Relaxed structures from a DFT study of Sb on Al's site at the Al core of the 30° Shockley partial in AlSb (F-43m)

They can include metastable forms and reference structures, such as a clean host or a free molecule. Learned potentials proposed many of the starting structures, and made any amorphous part.

The defect in the perfect supercell (Al287Sb289, charge -1, net moment 1 μB), relaxed in r2SCAN:
576
Lattice="22.7057 -21.4071 0 22.7057 21.4071 0 0 0 17.4789" pbc="T T T"
Sb 22.704 -18.734 0.004
Al 25.226 -17.842 0.004
Sb 17.658 -15.162 0.004
Sb 25.225 -15.166 0.004
Al 20.181 -14.272 0.003
Al 27.748 -14.274 0.004
Sb 12.613 -11.595 0.002
Sb 20.18 -11.596 0.003
Sb 27.749 -11.598 0.004
Al 15.135 -10.704 0.003
Al 22.704 -10.706 0.003
Al 30.274 -10.706 0.004
Sb 15.135 -8.028 0.002
Sb 22.7 -8.03 0.003
Sb 30.232 -8.027 0.025
Al 10.09 -7.135 0.002
Al 17.657 -7.137 0.003
Al 25.223 -7.139 0.003
Sb 10.091 -4.46 0.003
Sb 17.66 -4.461 0.003
Sb 25.228 -4.462 0.004
Sb 32.794 -4.46 0.009
Sb 40.38 -4.501 0.022
Al 5.044 -3.568 0.003
Al 12.614 -3.567 0.003
Al 20.183 -3.57 0.003
Al 27.753 -3.572 0.004
Sb 5.045 -0.893 0.003
Sb 12.614 -0.893 0.003
Sb 20.184 -0.895 0.002
Sb 27.753 -0.895 0.003
Sb 35.303 -0.855 0.025
Sb 42.888 -0.898 0.003
Al 7.568 -0.001 0.003
Al 15.137 0 0.003
Al 22.707 -0.002 0.003
Al 30.277 -0.002 0.004
Al 37.842 -0.002 0.004
Sb 7.569 2.674 0.003
Sb 15.138 2.673 0.003
Sb 22.706 2.673 0.002
Sb 30.274 2.675 0.003
Sb 37.841 2.677 0.004
Al 10.093 3.57 0.004
Al 17.662 3.564 0.004
Al 25.229 3.566 0.002
Al 32.795 3.573 0.003
Al 40.364 3.569 0.004
Sb 10.095 6.243 0.002
Sb 17.663 6.235 0.006
Sb 25.228 6.242 0.002
Sb 32.794 6.249 0.002
Al 12.623 7.141 0.011
Al 20.182 7.139 0.003
Al 27.75 7.135 0.002
Al 35.318 7.136 0.002
Sb 12.656 9.808 0.023
Sb 20.179 9.812 0.004
Sb 27.75 9.811 0.002
Al 22.7 10.702 0.003
Al 30.272 10.705 0.002
Al 15.153 10.837 0.022
Sb 22.713 13.377 0.006
Sb 30.274 13.381 0.002
Al 17.538 14.21 0.022
Al 25.23 14.269 0.004
Sb 25.229 16.946 0.003
Al 20.178 17.826 0.011
Al 22.701 21.402 0.004
Al 32.748 -7.136 0.09
Al 35.302 -3.525 0.088
Al 36.662 -7.195 2.065
Al 21.441 -17.843 2.188
Sb 21.44 -15.167 2.188
Sb 29.014 -15.164 2.188
Al 16.396 -14.27 2.188
Al 23.963 -14.275 2.188
Sb 16.396 -11.595 2.188
Sb 23.962 -11.599 2.189
Sb 31.538 -11.595 2.188
Al 11.351 -10.703 2.187
Al 18.919 -10.704 2.188
Al 26.486 -10.707 2.189
Sb 11.352 -8.027 2.186
Sb 18.917 -8.029 2.188
Sb 26.463 -8.032 2.198
Sb 34.096 -8.025 2.208
Al 13.874 -7.135 2.186
Al 21.44 -7.138 2.188
Al 28.979 -7.139 2.204
Sb 6.307 -4.459 2.187
Sb 13.875 -4.46 2.187
Sb 21.444 -4.463 2.187
Sb 29.009 -4.461 2.193
Sb 36.589 -4.499 2.207
Al 8.829 -3.568 2.188
Al 16.398 -3.569 2.187
Al 23.968 -3.571 2.189
Al 31.536 -3.57 2.195
Al 39.099 -3.576 2.18
Sb 1.262 -0.894 2.188
Sb 8.83 -0.893 2.188
Sb 16.399 -0.894 2.187
Sb 23.968 -0.895 2.187
Sb 31.533 -0.891 2.193
Sb 39.102 -0.897 2.188
Al 3.783 -0.001 2.188
Al 11.353 0 2.188
Al 18.923 -0.004 2.187
Al 26.491 -0.003 2.187
Al 34.048 0.029 2.204
Al 41.623 -0.006 2.186
Sb 3.784 2.675 2.188
Sb 11.354 2.674 2.188
Sb 18.924 2.67 2.188
Sb 26.49 2.674 2.187
Sb 34.05 2.7 2.198
Sb 41.624 2.672 2.188
Al 6.307 3.568 2.188
Al 13.879 3.566 2.19
Al 21.445 3.567 2.187
Al 29.013 3.566 2.188
Al 36.58 3.57 2.189
Sb 13.881 6.237 2.192
Sb 21.445 6.242 2.187
Sb 29.012 6.243 2.187
Sb 36.58 6.246 2.188
Al 8.832 7.137 2.186
Al 16.401 7.144 2.186
Al 23.966 7.135 2.187
Al 31.533 7.139 2.187
Sb 16.395 9.814 2.174
Sb 23.967 9.81 2.186
Sb 31.534 9.814 2.187
Al 11.357 10.708 2.18
Al 18.914 10.707 2.192
Al 26.488 10.703 2.187
Sb 18.917 13.38 2.174
Sb 26.494 13.378 2.188
Al 21.435 14.264 2.185
Al 29.013 14.273 2.187
Sb 21.451 16.943 2.192
Al 23.968 17.836 2.19
Sb 15.136 13.379 4.325
Sb 22.704 -18.734 4.372
Al 25.226 -17.841 4.372
Sb 17.656 -15.166 4.373
Sb 25.228 -15.165 4.372
Al 20.179 -14.275 4.373
Al 27.752 -14.271 4.372
Sb 12.612 -11.594 4.372
Sb 20.179 -11.598 4.373
Sb 27.751 -11.596 4.373
Al 15.134 -10.704 4.372
Al 22.702 -10.707 4.373
Al 30.276 -10.702 4.372
Sb 15.133 -8.028 4.372
Sb 22.692 -8.031 4.377
Sb 30.275 -8.027 4.37
Al 10.093 -7.135 4.371
Al 17.654 -7.137 4.371
Al 25.213 -7.138 4.381
Al 32.808 -7.143 4.373
Sb 10.092 -4.459 4.372
Sb 17.658 -4.462 4.372
Sb 25.226 -4.461 4.375
Sb 32.799 -4.464 4.378
Sb 40.363 -4.468 4.369
Al 5.046 -3.568 4.373
Al 12.614 -3.567 4.372
Al 20.182 -3.572 4.372
Al 27.752 -3.569 4.377
Al 35.328 -3.579 4.372
Sb 5.046 -0.892 4.373
Sb 12.615 -0.893 4.373
Sb 20.184 -0.899 4.37
Sb 27.748 -0.892 4.375
Sb 35.316 -0.896 4.37
Sb 42.886 -0.897 4.372
Al 7.569 0.001 4.372
Al 15.139 -0.002 4.373
Al 22.706 -0.002 4.371
Al 30.273 -0.003 4.377
Al 37.839 -0.006 4.372
Sb 7.57 2.676 4.372
Sb 15.14 2.672 4.374
Sb 22.707 2.673 4.371
Sb 30.272 2.675 4.375
Sb 37.84 2.673 4.373
Al 10.093 3.571 4.372
Al 17.663 3.565 4.372
Al 25.229 3.566 4.371
Al 32.791 3.58 4.381
Al 40.362 3.564 4.372
Sb 10.094 6.245 4.372
Sb 17.663 6.238 4.367
Sb 25.23 6.241 4.37
Sb 32.791 6.254 4.376
Al 12.618 7.141 4.372
Al 20.184 7.135 4.372
Al 27.751 7.135 4.371
Al 35.317 7.137 4.373
Sb 12.62 9.814 4.37
Sb 20.185 9.808 4.371
Sb 27.752 9.811 4.371
Al 15.149 10.706 4.364
Al 22.705 10.702 4.372
Al 30.272 10.707 4.37
Sb 22.71 13.377 4.367
Sb 30.278 13.382 4.369
Al 17.66 14.257 4.363
Al 25.23 14.269 4.371
Sb 25.232 16.946 4.374
Al 20.177 17.832 4.372
Al 22.702 21.403 4.372
Al 36.589 -7.143 6.503
Al 21.441 -17.843 6.557
Sb 21.442 -15.166 6.557
Sb 29.014 -15.163 6.557
Al 16.395 -14.274 6.557
Al 23.965 -14.274 6.557
Sb 16.394 -11.598 6.557
Sb 23.965 -11.598 6.557
Sb 31.538 -11.594 6.558
Al 11.351 -10.702 6.557
Al 18.917 -10.706 6.557
Al 26.489 -10.705 6.558
Sb 11.352 -8.026 6.557
Sb 18.91 -8.03 6.557
Sb 26.487 -8.029 6.557
Sb 34.06 -8.027 6.561
Al 13.874 -7.135 6.557
Al 21.429 -7.138 6.557
Al 29.015 -7.139 6.555
Sb 6.31 -4.459 6.557
Sb 13.875 -4.46 6.557
Sb 21.441 -4.463 6.558
Sb 29.015 -4.462 6.559
Sb 36.579 -4.464 6.561
Al 8.831 -3.567 6.557
Al 16.398 -3.57 6.558
Al 23.964 -3.569 6.558
Al 31.543 -3.576 6.566
Al 39.103 -3.578 6.555
Sb 1.261 -0.894 6.557
Sb 8.831 -0.891 6.557
Sb 16.4 -0.896 6.558
Sb 23.964 -0.893 6.558
Sb 31.536 -0.897 6.559
Sb 39.101 -0.898 6.557
Al 3.782 -0.001 6.557
Al 11.354 0.001 6.557
Al 18.925 -0.008 6.555
Al 26.487 0 6.558
Al 34.06 -0.004 6.555
Al 41.623 -0.006 6.557
Sb 3.784 2.675 6.557
Sb 11.354 2.676 6.557
Sb 18.927 2.664 6.552
Sb 26.488 2.676 6.557
Sb 34.055 2.676 6.557
Sb 41.624 2.672 6.557
Al 6.307 3.569 6.557
Al 13.878 3.568 6.557
Al 21.447 3.565 6.557
Al 29.01 3.568 6.558
Al 36.578 3.565 6.558
Sb 13.879 6.242 6.557
Sb 21.448 6.239 6.555
Sb 29.011 6.245 6.557
Sb 36.578 6.242 6.557
Al 8.832 7.138 6.557
Al 16.404 7.133 6.552
Al 23.969 7.133 6.556
Al 31.529 7.148 6.557
Sb 16.401 9.806 6.554
Sb 23.971 9.808 6.555
Sb 31.532 9.821 6.557
Al 11.36 10.705 6.555
Al 18.923 10.701 6.556
Al 26.491 10.702 6.556
Sb 18.927 13.377 6.553
Sb 26.501 13.378 6.551
Al 21.447 14.266 6.552
Al 29.018 14.273 6.554
Sb 21.445 16.944 6.557
Al 23.966 17.836 6.557
Sb 22.704 -18.734 8.742
Al 25.227 -17.841 8.742
Sb 17.657 -15.166 8.742
Sb 25.228 -15.165 8.742
Al 20.179 -14.275 8.742
Al 27.751 -14.272 8.742
Sb 12.612 -11.594 8.742
Sb 20.179 -11.598 8.742
Sb 27.751 -11.596 8.742
Al 15.134 -10.703 8.742
Al 22.701 -10.707 8.741
Al 30.277 -10.703 8.743
Sb 15.133 -8.028 8.743
Sb 22.691 -8.031 8.737
Sb 30.271 -8.027 8.741
Al 10.091 -7.135 8.742
Al 17.655 -7.137 8.744
Al 25.211 -7.138 8.733
Sb 10.092 -4.46 8.742
Sb 17.659 -4.462 8.743
Sb 25.226 -4.461 8.741
Sb 40.367 -4.466 8.742
Al 5.046 -3.567 8.741
Al 12.614 -3.568 8.742
Al 20.182 -3.57 8.743
Al 27.751 -3.569 8.742
Sb 5.047 -0.892 8.741
Sb 12.615 -0.894 8.742
Sb 20.183 -0.896 8.743
Sb 27.749 -0.893 8.74
Sb 35.315 -0.893 8.741
Sb 42.887 -0.896 8.742
Al 7.569 0.001 8.742
Al 15.138 -0.002 8.742
Al 22.706 -0.002 8.743
Al 30.273 -0.002 8.742
Al 37.84 -0.006 8.743
Sb 7.57 2.676 8.742
Sb 15.139 2.672 8.742
Sb 22.706 2.673 8.743
Sb 30.272 2.676 8.741
Sb 37.84 2.673 8.742
Al 10.093 3.57 8.742
Al 17.666 3.553 8.735
Al 25.228 3.567 8.743
Al 32.79 3.582 8.733
Al 40.362 3.564 8.742
Sb 10.093 6.244 8.742
Sb 17.671 6.222 8.727
Sb 25.228 6.242 8.743
Sb 32.791 6.256 8.737
Al 12.619 7.136 8.743
Al 20.187 7.132 8.74
Al 27.75 7.135 8.743
Al 35.317 7.137 8.741
Sb 12.619 9.81 8.742
Sb 20.186 9.808 8.741
Sb 27.751 9.811 8.742
Al 15.143 10.706 8.736
Al 22.708 10.7 8.739
Al 30.272 10.707 8.743
Sb 15.134 13.38 8.68
Sb 22.728 13.375 8.726
Sb 30.274 13.382 8.743
Al 17.658 14.262 8.735
Al 25.242 14.27 8.735
Sb 25.231 16.947 8.741
Al 20.182 17.833 8.743
Al 22.703 21.404 8.742
Al 32.804 -7.147 8.754
Sb 32.802 -4.466 8.754
Al 35.331 -3.574 8.754
Al 21.441 -17.842 10.927
Sb 21.441 -15.166 10.926
Sb 29.013 -15.165 10.927
Al 16.397 -14.27 10.926
Al 23.963 -14.275 10.926
Sb 16.396 -11.594 10.926
Sb 23.962 -11.599 10.926
Sb 31.535 -11.597 10.93
Al 11.351 -10.703 10.927
Al 18.919 -10.704 10.927
Al 26.486 -10.707 10.926
Sb 11.351 -8.027 10.927
Sb 18.918 -8.029 10.927
Sb 26.46 -8.032 10.915
Sb 34.067 -8.032 10.94
Al 36.605 -7.154 10.888
Al 13.873 -7.136 10.928
Al 21.441 -7.138 10.927
Al 28.976 -7.139 10.909
Sb 6.307 -4.46 10.927
Sb 13.875 -4.46 10.928
Sb 21.444 -4.462 10.927
Sb 29.01 -4.462 10.924
Sb 36.585 -4.469 10.941
Al 8.829 -3.568 10.927
Al 16.398 -3.568 10.928
Al 23.968 -3.571 10.928
Al 31.538 -3.572 10.94
Al 39.101 -3.573 10.925
Sb 1.263 -0.893 10.926
Sb 8.829 -0.893 10.927
Sb 16.399 -0.894 10.928
Sb 23.968 -0.895 10.928
Sb 31.534 -0.892 10.924
Sb 39.103 -0.894 10.93
Al 3.784 0 10.926
Al 11.352 -0.002 10.927
Al 18.922 -0.002 10.928
Al 26.492 -0.003 10.928
Al 34.047 0.034 10.908
Al 41.624 -0.004 10.929
Sb 3.784 2.675 10.926
Sb 11.353 2.672 10.926
Sb 18.922 2.672 10.928
Sb 26.49 2.674 10.928
Sb 34.05 2.703 10.915
Sb 41.625 2.673 10.927
Al 6.307 3.568 10.927
Al 13.876 3.565 10.927
Al 21.445 3.566 10.927
Al 29.013 3.566 10.927
Al 36.58 3.57 10.926
Sb 13.878 6.237 10.927
Sb 21.444 6.241 10.928
Sb 29.012 6.243 10.927
Sb 36.58 6.247 10.926
Al 8.831 7.136 10.929
Al 16.411 7.107 10.908
Al 23.966 7.135 10.927
Al 31.533 7.138 10.927
Sb 16.41 9.772 10.905
Sb 23.967 9.81 10.927
Sb 31.534 9.814 10.927
Al 11.354 10.704 10.925
Al 18.923 10.7 10.927
Al 26.488 10.703 10.927
Sb 18.961 13.379 10.905
Sb 26.491 13.379 10.928
Al 21.474 14.267 10.908
Al 29.012 14.272 10.928
Sb 21.449 16.945 10.927
Al 23.968 17.838 10.927
Sb 15.34 13.234 12.876
Sb 22.705 -18.733 13.111
Al 25.226 -17.842 13.111
Sb 17.659 -15.16 13.111
Sb 25.225 -15.166 13.111
Al 20.182 -14.271 13.111
Al 27.747 -14.275 13.111
Sb 12.612 -11.595 13.112
Sb 20.181 -11.595 13.111
Sb 27.748 -11.6 13.111
Al 15.135 -10.704 13.112
Al 22.704 -10.705 13.112
Al 30.27 -10.699 13.112
Sb 15.135 -8.028 13.112
Sb 22.701 -8.029 13.112
Sb 30.231 -8.024 13.079
Al 32.766 -7.151 13.115
Al 10.09 -7.135 13.112
Al 17.657 -7.137 13.112
Al 25.224 -7.139 13.112
Sb 10.091 -4.46 13.112
Sb 17.659 -4.461 13.112
Sb 25.229 -4.462 13.112
Sb 32.804 -4.466 13.122
Sb 40.37 -4.461 13.113
Al 5.043 -3.569 13.112
Al 12.614 -3.567 13.112
Al 20.183 -3.571 13.112
Al 27.755 -3.572 13.112
Al 35.321 -3.53 13.114
Sb 5.044 -0.894 13.112
Sb 12.614 -0.892 13.112
Sb 20.184 -0.896 13.112
Sb 27.753 -0.895 13.112
Sb 35.3 -0.85 13.079
Sb 42.891 -0.892 13.113
Al 0 -0.003 13.111
Al 7.567 -0.002 13.111
Al 15.137 0 13.113
Al 22.707 -0.002 13.112
Al 30.278 -0.003 13.112
Al 37.836 0.001 13.112
Sb 7.567 2.672 13.112
Sb 15.138 2.674 13.113
Sb 22.706 2.673 13.112
Sb 30.274 2.674 13.112
Sb 37.844 2.679 13.111
Al 10.091 3.565 13.111
Al 17.661 3.568 13.113
Al 25.229 3.566 13.112
Al 32.796 3.572 13.112
Al 40.365 3.571 13.111
Sb 10.091 6.237 13.113
Sb 17.659 6.241 13.114
Sb 25.228 6.242 13.112
Sb 32.794 6.248 13.112
Al 12.616 7.131 13.114
Al 20.18 7.135 13.111
Al 27.75 7.135 13.112
Al 35.318 7.136 13.112
Sb 12.615 9.805 13.113
Sb 20.183 9.81 13.113
Sb 27.75 9.811 13.112
Al 15.169 10.611 13.116
Al 22.703 10.704 13.111
Al 30.272 10.705 13.112
Sb 22.705 13.379 13.113
Sb 30.274 13.381 13.112
Al 17.756 14.27 13.116
Al 25.226 14.268 13.113
Sb 25.228 16.945 13.113
Al 20.184 17.836 13.113
Sb 35.998 -6.729 14.299
Al 21.452 -17.829 15.297
Sb 21.447 -15.156 15.297
Sb 28.994 -15.185 15.297
Al 16.396 -14.272 15.297
Al 23.969 -14.268 15.297
Sb 16.396 -11.596 15.297
Sb 23.967 -11.594 15.297
Sb 31.51 -11.636 15.296
Al 11.351 -10.703 15.296
Al 18.919 -10.705 15.297
Al 26.491 -10.703 15.297
Sb 11.352 -8.027 15.296
Sb 18.917 -8.029 15.297
Sb 26.485 -8.028 15.298
Al 13.874 -7.135 15.297
Al 21.44 -7.138 15.297
Al 29.012 -7.142 15.29
Sb 6.307 -4.46 15.297
Sb 13.875 -4.46 15.297
Sb 21.444 -4.462 15.297
Sb 29.013 -4.464 15.299
Al 8.829 -3.568 15.297
Al 16.398 -3.569 15.297
Al 23.968 -3.571 15.297
Al 31.537 -3.57 15.295
Al 39.187 -3.529 15.326
Sb 1.257 -0.898 15.297
Sb 8.83 -0.892 15.297
Sb 16.399 -0.894 15.297
Sb 23.968 -0.895 15.297
Sb 31.538 -0.892 15.299
Sb 39.13 -0.858 15.296
Al 3.778 -0.008 15.297
Al 11.352 0.001 15.297
Al 18.923 -0.002 15.297
Al 26.492 -0.003 15.297
Al 34.062 0.003 15.29
Al 41.645 0.027 15.297
Sb 3.776 2.666 15.297
Sb 11.353 2.675 15.298
Sb 18.923 2.672 15.297
Sb 26.491 2.674 15.297
Sb 34.056 2.68 15.298
Sb 41.638 2.697 15.297
Al 6.297 3.553 15.297
Al 13.877 3.57 15.298
Al 21.444 3.568 15.297
Al 29.014 3.566 15.297
Al 36.58 3.567 15.297
Sb 13.879 6.242 15.301
Sb 21.443 6.242 15.297
Sb 29.012 6.243 15.296
Sb 36.58 6.244 15.297
Al 8.808 7.106 15.297
Al 16.403 7.139 15.306
Al 23.965 7.135 15.296
Al 31.533 7.139 15.296
Sb 16.397 9.806 15.339
Sb 23.966 9.811 15.297
Sb 31.534 9.814 15.296
Al 11.341 10.607 15.326
Al 18.914 10.706 15.294
Al 26.487 10.703 15.296
Sb 18.924 13.379 15.339
Sb 26.491 13.379 15.297
Al 21.44 14.263 15.305
Al 29.012 14.272 15.296
Sb 21.443 16.941 15.301
Al 23.962 17.833 15.297
Sb 33.746 -8.178 15.36
Sb 36.615 -4.121 15.357
Sb 15.012 13.466 17.235
